With r2SCAN, we obtain for Co2MnSc3 (space group P4/mmm) a DOS(EF) of 0.42 per eV per atom. Calculations on Sr4MgAg (space group P21/m) with r2SCAN yield a DOS(EF) of 0.82 per eV per atom. With r2SCAN+rVV10, we obtain for IrSrGe (space group P4/nmm) a DOS(EF) of 0.40 per eV per atom. With r2SCAN, we obtain for Ca2Sr7 (space group P-31m) a DOS(EF) of 0.40 per eV per atom. With r2SCAN+rVV10, we obtain for Ba4Se3 (space group R-3m) a DOS(EF) of 0.26 per eV per atom. With r2SCAN, we obtain for AuRhLa4 (space group P4/mcc) a DOS(EF) of 0.91 per eV per atom. With r2SCAN+rVV10, we obtain for NiBa2 (space group C2/m) a DOS(EF) of 0.80 per eV per atom. With r2SCAN, we obtain for La2AgO (space group Cmcm) a DOS(EF) of 0.67 per eV per atom. With r2SCAN, we obtain for Ca3Sr (space group C2/m) a DOS(EF) of 0.42 per eV per atom. Calculations on Ba3Ir (space group Cmmm) with r2SCAN+rVV10 yield a DOS(EF) of 0.63 per eV per atom. Calculations on FeNi2Se6 (space group C2/m) with r2SCAN+rVV10 yield a DOS(EF) of 0.28 per eV per atom. Calculations on Zn3Sr5 (space group P4/mmm) with r2SCAN yield a DOS(EF) of 0.64 per eV per atom.